Calculated properties

## MgCoMn3O8 in R-3m
r2SCAN+U shifted to the HSE06 gap results
long-wavelength refractive index: 2.29
ε_inf: 5.26
index of refraction at 589 nm: 2.45
Δn(λ → ∞): 0.256
birefringence Δn at 589 nm: 0.313
energy at which direct absorption first reaches 1 per micrometre: 2.64 eV